Simulation summary

crystal, system, theory, remark, result
NH2-functionalized α-cristobalite SiO2(101) (4.9 groups nm⁻²), "RuO4 adsorbed, in-plane cell area 1.63 nm², pressure of the gas 10 Pa", transition-state theory on HSE06-D3(BJ)//r2SCAN+rVV10, "not checked against measurements; the slab has a lower form; the surface is metastable, as it has a lower form", "log10 of the equilibrium fractional coverage of the molecular (non-dissociated) precursor state at 250 °C, ignoring its reactions -8.0"
β-Si3N4(0001) with 6.0 Cl and 6.0 NH per nm², "(dimethylamino)trimethylsilane adsorbed, 1.50 nm² cell, gas at 10 Pa", transition-state theory on optB88-vdW//r2SCAN+rVV10, not checked against measurements, "log10 of the equilibrium fractional coverage of the molecular (non-dissociated) precursor state at 250 °C, ignoring its reactions -7.6"
pristine W(110), "tricarbonyl(trimethylenemethane)ruthenium adsorbed on a full inhibitor layer of 3-hexyne (bound by hexyne → C6H9* + ½ H2; 3.4 per nm²), in-plane cell area 1.48 nm², pressure of the gas 10 Pa", transition-state theory on optB88-vdW//r2SCAN+rVV10, not checked against measurements; with estimated vibrations, "log10 of the equilibrium fractional coverage of the molecular (non-dissociated) precursor state at 250 °C, ignoring its reactions -8.7"
OH-terminated amorphous HfO2 (6.7 OH nm⁻²), "methylsilane adsorbed, in-plane cell area 1.19 nm², pressure of the gas 10 Pa", transition-state theory on r2SCAN+rVV10, not checked against measurements; one patch of a glass that a learned potential made, "log10 of the equilibrium fractional coverage of the molecular (non-dissociated) precursor state at 250 °C, ignoring its reactions -6.4"
OH-terminated amorphous Al2O3 (7.2 OH nm⁻²), "MoO2Cl2 adsorbed on a full inhibitor layer of ethanol (bound by EtOH + OH* → C2H5O* + H2O; 5.4 per nm²), less one molecule per cell,, in-plane cell area 1.11 nm², pressure of the gas 10 Pa", transition-state theory on optB88-vdW//r2SCAN+rVV10, not checked against measurements; one patch of a glass that a learned potential made; the slab has a lower form; with estimated vibrations, "log10 of the equilibrium fractional coverage of the molecular (non-dissociated) precursor state at 400 °C, ignoring its reactions -6.6"
pristine Ru(10-10), "MoO2Cl2 adsorbed, in-plane cell area 0.92 nm², pressure of the gas 10 Pa", transition-state theory on optB88-vdW//r2SCAN+rVV10, not checked against measurements; its electronic state is in doubt; r2SCAN+rVV10's magnetism here may be an artefact, "log10 of the equilibrium fractional coverage of the molecular (non-dissociated) precursor state at 250 °C, ignoring its reactions 0.0"
amorphous TiO2 with 4.1 OH per nm², "HfCl4 adsorbed on a full inhibitor layer of acetic acid (bound by AcOH + OH* → C2H3O2* + H2O; 4.1 per nm²), less one molecule per cell,, 1.46 nm² cell, gas at 10 Pa", transition-state theory on optB88-vdW//r2SCAN+rVV10, not checked against measurements; one patch of a glass that a learned potential made; with estimated vibrations, "log10 of the equilibrium fractional coverage of the molecular (non-dissociated) precursor state at 250 °C, ignoring its reactions -1.8"
a-MoO3 with 4.1 OH/nm² (Mo native oxide model), "MoCl5 adsorbed on a full inhibitor layer of 3-hexyne (bound by hexyne + H* → C6H11*; 2.7 per nm²), in-plane cell area 1.46 nm², pressure of the gas 10 Pa", transition-state theory on r2SCAN+rVV10, not checked against measurements; one patch of a glass that a learned potential made; with estimated vibrations, "log10 of the equilibrium fractional coverage of the molecular (non-dissociated) precursor state at 400 °C, ignoring its reactions -8.4"